First-principles data

LDA predicts that TiSnO<sub>4</sub> (space group No. 119) has a bulk modulus K of 186 GPa.

r²SCAN predicts that SiSe<sub>2</sub> (space group No. 122) has a calculated direct gap E<sub>g</sub>,dir of 2.892 eV.

GGA-PBEsol gives SrPbTi<sub>2</sub>O<sub>6</sub> (space group No. 121) an average volume per atom of 12 Å3/atom.

GGA-PBE predicts that a (110)-oriented surface of chalcopyrite CuInSe<sub>2</sub> (thickness t = 8.2 Å) has an E<sub>vac</sub> − E<sub>CBM</sub> of 4.1 eV. Experiment gives CuInSe2 (chalcopyrite, I-42d) an electron affinity of 4.58 eV (300 K).

r²SCAN gives V<sub>C</sub><sup>0</sup> (site 1 of 2) in Ti<sub>5</sub>Al<sub>2</sub>C<sub>3</sub> MAX phase (40-atom simulation cell, with respect to the elemental phases) (remark: doubtful: it includes the strain energy of another functional's geometry) a defect formation enthalpy ΔH<sub>f</sub> of 2.6 eV.

GGA-PBEsol gives a (110) surface slab of PdNi (~9 Å thick ({100} of the parent cubic lattice)) a calculated E<sub>gap</sub> of 0.0 eV.

PBE+D3(BJ) gives Pt3Se4Te2 (space group P3m1) an average volume per atom of 21 Å3/atom.

RPBE gives a (001)-oriented surface of CoCu<sub>2</sub> (space group No. 139) (thickness t = 5.6 Å) a D(E) averaged from about 0.2 eV below to about 0.2 eV above E<sub>F</sub> of 0.865 states/eV per atom, a degree of spin polarisation around E<sub>F</sub> of -59.63 % and a largest local magnetic moment (spin contribution) of 1.689 Bohr magnetons.